Calculated properties

Calculations on zinc-blende GaN in F-43m with LDA (remark: doubtful: it includes the strain energy of another functional's geometry) yield a total energy per atom referenced to the wurtzite (B4) structure of 5.08 meV/atom.
With r2SCAN+rVV10, we obtain for InN (indium mononitride) in F-43m, No. 216 a total energy per atom referenced to the wurtzite (B4) structure of 12.97 meV/atom.